| Compound | Symmetry | Case | Functional | Ionization potential (IP) [eV] |
|---|---|---|---|---|
| ZrSeTe | P2₁/m, no. 11 | two-dimensional structure, 1-layer-thick film | HSE06+D3(BJ) | 5.3 |